- Bi<sub>6</sub>MnTe<sub>10</sub> (R-3m, No. 166): r2SCAN+rVV10 mean electron mass 0.26 electron masses